Simulation summary

Within HSE, rhombohedral Cr3Ge2V3(10-10) (R32) (film 9.4 angstroms in thickness) is found to have an electron work function of 4.14 eV.
Within BLYP, rhombohedral CGeSi6(11-20) (R3m) (film 5.5 angstroms in thickness) is found to have an electron work function of 4.50 eV.